Within r²SCAN, Zr substituting for Al (Zr<sub>Al</sub>) in wurtzite aluminum nitride (space group No. 186) (defect charge -1, spin magnetic moment 2 μ<sub>B</sub>) is found to have a Zr–N distance to the 3 nearest N neighbors of 2.13 Å, a stretching force constant between zirconium and each of its 3 nearest nitrogen atoms of 11.5 eV/Å², a 4th shortest Zr–N interatomic distance of 2.34 Å and a bond-stretching force constant k between Zr and its 4th closest N atom of 5.3 eV/Å².